With r2SCAN+rVV10, we obtain for Eu4Sb2O [I4/mmm] a 5d orbital population per Eu atom (occupied states) of 1.3, an occupied Eu 5d band centre relative to EF of -3.35 eV, a 4f orbital population per Eu atom (occupied states) of 6.9, an occupied Eu 4f band centre relative to EF of -0.48 eV, a 5s orbital population per Sb atom (occupied states) of 1.4 and an occupied Sb 5s band centre relative to EF of -9.31 eV. With r2SCAN meta-GGA, we obtain for Ti2PdPt [Cmmm] a N(EF) of 0.70 per eV per atom. With r2SCAN+rVV10 shifted to the HSE06 gap, we obtain for Ge3As2Te6 [R-3m] a refractive index n (λ → ∞) of 8.04, an electronic contribution to the dielectric constant of 64.7, a refractive index at a wavelength of 589 nm of 4.45, an optical birefringence (λ → ∞) of 0.722, a birefringence Δn at 589 nm of 0.047 and a threshold energy for direct absorption of 1 per micrometer of 0.55 eV. With r2SCAN+rVV10, we obtain for Cs2U2Te5 [Cmce] a μ0M of 0.14 T and a spin polarization P at the Fermi energy of 82 %.